hexagonal-phase La2O3(0001) hydroxylated to 10.0 OH groups/nm², reaction [C4H9S]* + MoO2Cl2 → Cl* + [C4H9S]MoO2Cl at a full inhibitor layer of butanethiol (bound by BuSH + OH* → C4H9S* + H2O; 5.8 per nm²), 1.20 nm² supercell, gas pressure 10 Pa
functional: transition-state theory on optB88-vdW//r²SCAN+rVV10
remark: not checked against measurements; from a constrained structure, not a true saddle; in the adsorbed product the ligand only bridges to the surface; other bonds change too; the constraint may raise the top; the slab has a lower form; the surface has many forms, and lower ones may exist; with estimated vibrations
log₁₀ of the net reaction rate per surface site (s⁻¹) at 250 °C, side reactions ignored: -13.1
log₁₀ of the net reaction rate per surface site (s⁻¹) at 400 °C, side reactions ignored: -10.5
log₁₀ of the net reaction rate per surface site (s⁻¹) at 550 °C, side reactions ignored: -8.8

amorphous SiO2 surface with an OH density of 4.1 nm⁻², reaction O-[C3H9Si]* + CoCp(CO)2 → O-Co(CO)2* + [C3H9Si]C5H5 (CoCp(CO)2 = dicarbonyl(cyclopentadienyl)cobalt) at a full inhibitor layer of (dimethylamino)trimethylsilane (bound by SiMe3(NMe2) + H* → SiC3H9* + C2H7N; 2.8 per nm²), less one molecule per cell,, 1.45 nm² supercell, gas pressure 10 Pa
functional: transition-state theory on HSE06-D3(BJ)//r²SCAN+rVV10
remark: not checked against measurements; from a constrained structure, not a true saddle; one patch of a glass that a learned potential made; the final products' energy is unknown; the slab has a lower form; with estimated vibrations
log₁₀ of the net reaction rate per surface site (s⁻¹) at 150 °C, side reactions ignored: -45.2
log₁₀ of the net reaction rate per surface site (s⁻¹) at 250 °C, side reactions ignored: -36.6
log₁₀ of the net reaction rate per surface site (s⁻¹) at 350 °C, side reactions ignored: -30.8

TiN(111) with a full O overlayer on the next-layer N sites, a third of it H-terminated, carrying O-WCl4* from WCl5 + O-H* → O-WCl4* + HCl, reaction WCl4* + H2 → WHCl3* + HCl, 0.93 nm² supercell, gas pressure 10 Pa
functional: transition-state theory on r²SCAN+rVV10
remark: not checked against measurements; a lower path may exist; the precursor's own reaction is doubtful
log₁₀ of the net reaction rate per surface site (s⁻¹) at 150 °C, side reactions ignored: -9.4
log₁₀ of the net reaction rate per surface site (s⁻¹) at 250 °C, side reactions ignored: -6.8
log₁₀ of the net reaction rate per surface site (s⁻¹) at 350 °C, side reactions ignored: -5.2
log₁₀ of the net reaction rate per surface site (s⁻¹) at 450 °C, side reactions ignored: -4.0

clean W(110), reaction Ta(NtBu)(NMe2)3 → Ta(NtBu)(NMe2)2* + NMe2* (Ta(NtBu)(NMe2)3 = (tert-butylimido)tris(dimethylamido)tantalum) at a full inhibitor layer of butanethiol (bound by BuSH → C4H9S* + ½ H2; 6.1 per nm²), less one molecule per cell,, 1.48 nm² supercell, gas pressure 10 Pa
functional: transition-state theory on optB88-vdW//r²SCAN+rVV10
remark: not checked against measurements; from a constrained structure, not a true saddle; the final products' energy is unknown; the reference layer relaxed to a lower form; with estimated vibrations
log₁₀ of the net reaction rate per surface site (s⁻¹) at 150 °C, side reactions ignored: -67.6
log₁₀ of the net reaction rate per surface site (s⁻¹) at 250 °C, side reactions ignored: -56.0
log₁₀ of the net reaction rate per surface site (s⁻¹) at 350 °C, side reactions ignored: -48.1

clean Cu(110), reaction Ru(tmm)(CO)3 → Ru(CO)3* + tmm* (Ru(tmm)(CO)3 = tricarbonyl(trimethylenemethane)ruthenium) at a full inhibitor layer of aniline (bound by aniline → C6H6N* + ½ H2; 3.7 per nm²), 1.08 nm² supercell, gas pressure 10 Pa
functional: transition-state theory on r²SCAN+rVV10
remark: not checked against measurements; a surface atom is drawn up, over an unknown barrier; from a constrained structure, not a true saddle; the final products' energy is unknown; with estimated vibrations
log₁₀ of the net reaction rate per surface site (s⁻¹) at 150 °C, side reactions ignored: -47.5
log₁₀ of the net reaction rate per surface site (s⁻¹) at 250 °C, side reactions ignored: -38.7
log₁₀ of the net reaction rate per surface site (s⁻¹) at 350 °C, side reactions ignored: -32.6

amorphous HfO2 surface with an OH density of 6.7 nm⁻², reaction [C6H5FN]* + HfCl4 → Cl* + [C6H5FN]HfCl3 at a full inhibitor layer of FC6H4NH2 (bound by FC6H4NH2 + OH* → C6H5NF* + H2O; 3.3 per nm²), 1.19 nm² supercell, gas pressure 10 Pa
functional: transition-state theory on r²SCAN+rVV10
remark: not checked against measurements; from a constrained structure, not a true saddle; in the adsorbed product the ligand only bridges to the surface; one patch of a glass that a learned potential made; the constraint may raise the top; with estimated vibrations
log₁₀ of the net reaction rate per surface site (s⁻¹) at 150 °C, side reactions ignored: 0.1
log₁₀ of the net reaction rate per surface site (s⁻¹) at 250 °C, side reactions ignored: -0.1
log₁₀ of the net reaction rate per surface site (s⁻¹) at 350 °C, side reactions ignored: -0.3

clean Ru(10-10), reaction [C6H5N]H* + MoO2Cl2 → [C6H5N]MoOCl2(OH)* at a full inhibitor layer of aniline (bound by aniline → C6H6N* + ½ H2; 3.3 per nm²), 0.92 nm² supercell, gas pressure 10 Pa
functional: transition-state theory on r²SCAN+rVV10
remark: not checked against measurements; an unconfirmed saddle; its electronic state is in doubt; r2SCAN+rVV10's magnetism here may be an artefact; the product can fall back, so it assumes a further step that takes 1 s; with estimated vibrations
log₁₀ of the net reaction rate per surface site (s⁻¹) at 250 °C, side reactions ignored: -3.3
log₁₀ of the net reaction rate per surface site (s⁻¹) at 400 °C, side reactions ignored: -5.6
log₁₀ of the net reaction rate per surface site (s⁻¹) at 550 °C, side reactions ignored: -7.0

bare Mo(110), reaction MoO2Cl2 → MoO2Cl* + Cl* at a full inhibitor layer of (dimethylamino)dimethyl(3,3,3-trifluoropropyl)silane (bound by SiMe2(C2H4CF3)(NMe2) → SiC7H15NF3* + ½ H2; 2.0 per nm²), 1.54 nm² cell, gas at 10 Pa
functional: transition-state theory on rev-vdW-DF2//r²SCAN+rVV10
remark: not checked against measurements; an upper limit; other bonds change too; the adsorbed precursor is ionized, so this holds only at about one per cell; the inhibitors move aside, over an unknown barrier; with estimated vibrations
log₁₀ of the net reaction rate per surface site (s⁻¹) at 250 °C, side reactions ignored: 4.2
log₁₀ of the net reaction rate per surface site (s⁻¹) at 400 °C, side reactions ignored: 4.2
log₁₀ of the net reaction rate per surface site (s⁻¹) at 550 °C, side reactions ignored: 4.1